{"compound": "(CH3)3CN-precovered Mo(321) (3.0 (CH3)3CN per nm²) with adsorbed SiH3", "system": "surface cell area 1.67 nm²", "method": "rev-vdW-DF2", "remark": "the layer has a lower arrangement that the search missed; the search may have missed a lower arrangement of the layer", "net QTAIM charge on the adsorbate [e]": -0.65, "work function change upon adsorption, ΔΦ [eV]": 0.05, "harmonic ν_max of the adsorbate [1/cm]": 2070}